Calculated properties

DFT (PBE) run on tetragonal intermetallic Ni3Zn2Al (P4/mmm, #123) finished: DOS near EF (about ±0.2 eV) = 0.486 states/eV per atom
DFT (r2SCAN) run on hexagonal intermetallic SrIn2 (P6/mmm, #191) finished: DOS near EF (about ±0.2 eV) = 0.491 states/eV per atom, Hill shear modulus = 17.99 GPa, aggregate Young's modulus Y (VRH) = 44.30 GPa, elastic constant C11 = 89.81 GPa, elastic constant C12 = 22.39 GPa, elastic constant C13 = 26.81 GPa
DFT (PBEsol) run on monoclinic platinum zinc germanide Pt3Zn3Ge2 (Pm, #6), -0.8% biaxial strain in the (001) plane finished: DOS near EF (about ±0.2 eV) = 0.317 states/eV per atom, strain-induced change in total energy = 0.592 meV/atom, half-trace of the in-plane stress tensor (compression negative) = -0.778 GPa
DFT (PBEsol) run on cubic perovskite LaCoO3, at 3 GPa finished: DOS near EF (about ±0.2 eV) = 0.816 states/eV per atom, spin polarization around the Fermi energy = -78.80 %, largest single-site spin moment (m_max) = 1.208 μ_B
DFT-LDA run on monoclinic cobalt palladium silicide CoPdSi2 (P21, #4) finished: DOS near EF (about ±0.2 eV) = 0.409 states/eV per atom
PBE+D3(BJ) run on hexagonal ZrReS2Te2 (P-6m2, #187) finished: DOS near EF (about ±0.2 eV) = 0.913 states/eV per atom, spin polarization around the Fermi energy = 3.16 %, largest single-site spin moment (m_max) = 0.039 μ_B
DFT (PBEsol) run on cubic intermetallic CuAgNiGa (F-43m, #216) finished: DOS near EF (about ±0.2 eV) = 0.442 states/eV per atom, average electron speed at the Fermi level = 7.770 10⁵ m/s
DFT (PBEsol) run on tetragonal barium palladium nickel arsenide BaPdNiAs2 (I-4m2, #119) finished: DOS near EF (about ±0.2 eV) = 0.701 states/eV per atom
DFT (PBEsol) run on orthorhombic TaRuCN (Pmm2, #25), at 4 GPa finished: DOS near EF (about ±0.2 eV) = 0.361 states/eV per atom, average electron speed at the Fermi level = 2.719 10⁵ m/s
DFT (PBEsol) run on orthorhombic intermetallic TaW2 (Fmmm, #69) finished: DOS near EF (about ±0.2 eV) = 0.457 states/eV per atom, average electron speed at the Fermi level = 7.487 10⁵ m/s
DFT (PBE) run on monoclinic Ga4ISe2S (Cm, #8) finished: DOS near EF (about ±0.2 eV) = 0.418 states/eV per atom
WC run on AgInSn (Cm), on the lattice of CuInSn finished: DOS near EF (about ±0.2 eV) = 0.328 states/eV per atom, average electron speed at the Fermi level = 11.33 10⁵ m/s